{"compound": "monoclinic ZrHfGe2O8", "space_group": "Pm, No. 6", "system": "neutral H_i, 24-atom cell, from the pure elements", "method": "HSE06", "remark": "doubtful: it includes the strain energy of another functional's geometry", "formation enthalpy [eV]": 1.6}
{"compound": "monoclinic Sn4CaSr3O12", "space_group": "Pm, No. 6", "system": "neutral V_O (site 3 of 8), 40-atom cell, from the pure elements", "method": "PBEsol+D3(BJ)", "remark": "doubtful: it includes the strain energy of another functional's geometry", "formation enthalpy [eV]": 4.4}
{"compound": "rhombohedral Y3LaO6", "space_group": "R3, No. 146", "system": "neutral V_Y (site 3 of 3), 70-atom cell, from the pure elements", "method": "SevenNet-0 (machine-learned potential)", "formation enthalpy [eV]": 11.0}
{"compound": "orthorhombic In8AuY2", "space_group": "Cmmm, No. 65", "system": "neutral Au_Y, 33-atom cell, from the pure elements", "method": "r²SCAN", "formation enthalpy [eV]": 2.0}
{"compound": "orthorhombic AgAsS", "space_group": "Pnma, No. 62", "system": "neutral As_S, 48-atom cell, from the pure elements", "method": "r²SCAN", "formation enthalpy [eV]": 1.2}
{"compound": "monoclinic Zn5CdSSe5", "space_group": "Cm, No. 8", "system": "neutral V_Se (site 2 of 5), 36-atom cell, from the pure elements", "method": "optB86b-vdW", "remark": "doubtful: it includes the strain energy of another functional's geometry", "formation enthalpy [eV]": 2.7}
{"compound": "orthorhombic AuPd", "space_group": "Pmma, No. 51", "system": "neutral V_Pd, 32-atom cell, Au-rich", "method": "PET-OMAD-S (machine-learned potential)", "formation enthalpy [eV]": 1.0}
{"compound": "hexagonal AlTi2", "space_group": "P-62m, No. 189", "system": "neutral V_Ti (next to 6 Al and 6 Ti), 36-atom cell, Al-rich", "method": "PBEsol", "formation enthalpy [eV]": 2.5}
{"compound": "tetragonal AlZn5Ag2", "space_group": "I4/mmm, No. 139", "system": "neutral V_Ag, 32-atom cell, from the pure elements", "method": "r²SCAN", "formation enthalpy [eV]": 0.3}
{"compound": "hexagonal Sn3Zr5S", "space_group": "P63/mcm, No. 193", "system": "neutral V_Sn, 36-atom cell, from the pure elements", "method": "r²SCAN+SOC", "remark": "doubtful: it includes the strain energy of another functional's geometry", "formation enthalpy [eV]": 3.8}
{"compound": "trigonal AlGa7TeSe7", "space_group": "P3m1, No. 156", "system": "neutral Te_Se (site 7 of 7), 48-atom cell, from the pure elements", "method": "PET-OMat-S+D3(BJ) (machine-learned potential)", "formation enthalpy [eV]": 0.6}
{"compound": "monoclinic La2Cl5At", "space_group": "Pm, No. 6", "system": "neutral V_At, 32-atom cell, from the pure elements", "method": "HSE06", "remark": "doubtful: this method may have relaxed the cell to another structure than the given one", "formation enthalpy [eV]": 3.2}
{"compound": "trigonal MoWTa2N4", "space_group": "P3m1, No. 156", "system": "neutral W_Ta (site 2 of 2), 32-atom cell, from the pure elements", "method": "r²SCAN+rVV10", "remark": "doubtful: it includes the strain energy of another functional's geometry", "formation enthalpy [eV]": 1.5}
{"compound": "Hf2Ga2Al", "space_group": "P4/mbm", "system": "neutral Ga vacancy, 40-atom cell, from the pure elements", "method": "r²SCAN", "formation enthalpy [eV]": 2.1}
{"compound": "VHf2S4Te2", "system": "neutral vanadium-on-Te antisite in a sheet, 27-atom cell, from the pure elements", "method": "r²SCAN+D3(BJ)", "remark": "doubtful: it includes the strain energy of another functional's geometry", "formation enthalpy [eV]": 2.7}
{"compound": "rhombohedral Y8As3PS4", "space_group": "R-3m, No. 166", "system": "neutral As_S (site 1 of 2), 32-atom cell, from the pure elements", "method": "optPBE-vdW", "remark": "doubtful: it includes the strain energy of another functional's geometry", "formation enthalpy [eV]": 1.1}